DFT results

| crystal | space group | case | method | V/N [Å³/atom] |
|---|---|---|---|---|
| monoclinic Sn3GeSi2N8 | No. 6 | -0.8% (010) biaxial strain | SevenNet-0 (machine-learned potential) | 14.0 |
| NaBa3N | P63/mmc | - | DFT-PBEsol | 41.0 |
| Ba3Ti2PbO9 | Amm2 | at 8 GPa | DFT-PBE | 13.4 |
| monoclinic Hg2SSe | No. 8 | - | Stillinger-Weber (force field) | 26.6 |